Computed values

- YPd3 in Pm-3m, lattice parameters set to YAl3 values: DFT (PBEsol) N(E) within ~0.2 eV of E_F 0.535 states/eV per atom, mean magnitude of the group velocity on the Fermi surface 4.247 10⁵ m/s, G_VRH 41.05 GPa, aggregate Young's modulus Y (VRH) 104.6 GPa, C11 120.9 GPa, C12 55.44 GPa
- Ta3Re7 in P3m1: DFT-LDA N(E) within ~0.2 eV of E_F 0.928 states/eV per atom